Task: estimate the DFT-HSE06 result for In4N2PSb [Amm2].
Answer: D(E) averaged from about 0.4 eV below to about 0.4 eV above EF 0.125 states/eV per atom

Task: estimate the MS0 result for a neutral Ir vacancy (next to 11 Ir and 1 Nb) in NbIr8 [I4/mmm] (27-atom cell).
Answer: D(E) averaged from about 0.4 eV below to about 0.4 eV above EF 0.946 states/eV per atom

Q: What does DFT-PBEsol give for a substitutional chromium impurity at the iron site in MgFe2Pd9 [P4/mmm] (1 in 8)?
A: The D(E) averaged from about 0.4 eV below to about 0.4 eV above EF is 0.889 states/eV per atom, the spin polarization near the Fermi level is -12.32 %, the total magnetization of the cell is 32.65 μ_B and the maximum local spin moment is 3.307 μ_B.

Task: estimate the AM05 result for Pt4Cu3Al [C2/m].
Answer: D(E) averaged from about 0.4 eV below to about 0.4 eV above EF 0.443 states/eV per atom

Task: estimate the HSE12s result for a substitutional bismuth impurity at the silicon site (next to 3 Co, 5 Hf and 1 Si) in Hf2CoSi2 [C2/m] (1 in 12).
Answer: D(E) averaged from about 0.4 eV below to about 0.4 eV above EF 0.402 states/eV per atom

Task: estimate the r2SCAN+SOC result for a neutral vacancy on the gold sublattice in YAuSi [P-6m2] (36-atom cell).
Answer: D(E) averaged from about 0.4 eV below to about 0.4 eV above EF 0.517 states/eV per atom

Task: estimate the rev-vdW-DF2 result for La2PtPd5 [Pbam].
Answer: D(E) averaged from about 0.4 eV below to about 0.4 eV above EF 0.389 states/eV per atom

Q: What does rev-vdW-DF2 give for cubic Laves phase LaAl2 [Fd-3m]?
A: The D(E) averaged from about 0.4 eV below to about 0.4 eV above EF is 0.581 states/eV per atom.

Q: What does optB86b-vdW give for Pt8Ag4Se15S [Pm]?
A: The D(E) averaged from about 0.4 eV below to about 0.4 eV above EF is 0.451 states/eV per atom.

Task: estimate the DFT-PBEsol result for TiTa3RuCo7 [R3m].
Answer: D(E) averaged from about 0.4 eV below to about 0.4 eV above EF 1.404 states/eV per atom, spin polarization near the Fermi level -6.86 % and maximum local spin moment 0.413 μ_B

Task: estimate the DFT-PBEsol result for In2BiO2 [Fmmm].
Answer: D(E) averaged from about 0.4 eV below to about 0.4 eV above EF 0.317 states/eV per atom

Q: What does DFT-HSE06 give for a substitutional antimony impurity at the silicon site in W2Mo4C5Si [P3m1] (1 in 4)?
A: The D(E) averaged from about 0.4 eV below to about 0.4 eV above EF is 0.263 states/eV per atom.

Task: estimate the AM05 result for Ag2Pt2AlGa [Pm].
Answer: D(E) averaged from about 0.4 eV below to about 0.4 eV above EF 0.260 states/eV per atom

Q: What does DFT-PBEsol give for Sc3Se [Cmcm]?
A: The D(E) averaged from about 0.4 eV below to about 0.4 eV above EF is 1.052 states/eV per atom, the shear modulus (VRH average) is 44.77 GPa, the Young's modulus (Voigt–Reuss–Hill average) is 111.9 GPa, the Hill-averaged Poisson ratio is 0.249, the longitudinal acoustic velocity (polycrystalline average) is 5.565 km s⁻¹ and the transverse sound velocity vt of the polycrystalline aggregate is 3.215 km s⁻¹.

Q: What does r2SCAN+SOC give for Sc4GeN3 [P63/mmc]?
A: The D(E) averaged from about 0.4 eV below to about 0.4 eV above EF is 0.181 states/eV per atom.

Task: estimate the MGGAC result for InAl3B4As8 [Cm].
Answer: D(E) averaged from about 0.4 eV below to about 0.4 eV above EF 0.031 states/eV per atom

Q: What does DFT-HSE06 give for a neutral vacancy on the tantalum sublattice (4-fold site) in T2-Ta5B2Si (32-atom cell)?
A: The D(E) averaged from about 0.4 eV below to about 0.4 eV above EF is 0.226 states/eV per atom.

Task: estimate the DFT-HSE06 result for HfZrWIr [F-43m].
Answer: D(E) averaged from about 0.4 eV below to about 0.4 eV above EF 0.721 states/eV per atom

Task: estimate the DFT-r2SCAN result for neutral interstitial nitrogen in PdNiGe [P4/nmm] (24-atom cell).
Answer: D(E) averaged from about 0.4 eV below to about 0.4 eV above EF 0.407 states/eV per atom

Task: estimate the vdW-DF-C09 result for a neutral Rh interstitial in Ba8RhPtAg2 [P2/m] (24-atom cell).
Answer: D(E) averaged from about 0.4 eV below to about 0.4 eV above EF 0.536 states/eV per atom

Task: estimate the DFT (LDA) result for Cu5Au3In [Imm2].
Answer: D(E) averaged from about 0.4 eV below to about 0.4 eV above EF 0.306 states/eV per atom

Task: estimate the DFT (LDA) result for a (010)-oriented SrPt2As2 surface [P21/c] (8.9 Å film).
Answer: D(E) averaged from about 0.4 eV below to about 0.4 eV above EF 0.473 states/eV per atom

Task: estimate the MN15-L result for Ni substituting for Pt (next to 4 Mo and 8 Pt) in MoPt3 [Pmmm] (16.7% Ni).
Answer: D(E) averaged from about 0.4 eV below to about 0.4 eV above EF 0.808 states/eV per atom

Q: What does DFT (LDA) give for a neutral vacancy on the titanium sublattice in G-phase Ti6Ni7Al16 (29-atom cell)?
A: The D(E) averaged from about 0.4 eV below to about 0.4 eV above EF is 0.503 states/eV per atom.